Computed values

interstitial H near the interface of HfO2 on In-terminated InP(001), 1.3 Å into the InP from interface 2, the lower cation-terminated (001) face of InP against HfO2, bonded to 1 O at charge +1, bonded to 1 Hf + 1 In at charge -1, Fermi level at the VBM of InP, against H2 molecules / HISS (remark: one site in one model; not checked against measurements) / formation energy, charge state 0 1.80 eV
β-trisilicon tetranitride, oxygen–aluminum defect pair (ON–AlSi), N site, CN = 3 (Si), d_avg = 1.73 Å, M = 0 μB (q = 0), 1 μB (q = -1) / DD-r2SCAN + one-dimensional multiphonon theory with HSE06 coupling (remark: one charge is never the lowest (negative U); one vibration describes it poorly; from an extrapolated curve; such values missed their lab check badly, and real capture can be far faster) / electron capture cross section by direct multiphonon emission at room temperature for the defect in charge state 0 7.7e-22 cm²